compound	system	theory	remark	reactive adsorption energy relative to the gas-phase molecule (negative = exothermic) [eV]
SiH(NMe2)3 adsorbed on Ge(100)-(2×1), with one OH and one H on each dimer, and every OH on the same side of the row	coverage 0.78 per nm², reacted: SiC6H20N3O (with OH from the surface, unbound), 1 Si-H bond opened and 1 N-H bond formed	RPBE-D3//r2SCAN+rVV10	not checked against measurements; other products may be lower	-1.39